Within LAK on r²SCAN geometries, a Zn atom (bonded to 4 O; 3.47 Å from the defect) at interstitial H (charge -1; as H on metal; nearest metals Zn at 1.7 Å, In at 1.8 Å, In at 2.8 Å, Ga at 3.3 Å and Zn at 3.5 Å) in a-InGaZnO4 (cooling rate 3 K/ps) (remark: such values missed their lab check; a learned potential made the glass; usually not the lowest form at this charge) is found to have a ⁶⁷Zn quadrupolar coupling constant C_Q of 10.4 MHz.